Computed values

Within DFT-PBEsol, a single Ta adatom at a type-A step edge (square microfacet) of Pt(111) (remark: the adatom is metastable, as it's lower once it enters or rearranges the surface) is found to have a distance to the nearest Pt atom (at the step's foot) of 2.47 Å, a Bader charge (at the step's foot) of 1.51 e and a magnitude of its Hirshfeld spin moment (at the step's foot) of 0.00 μB.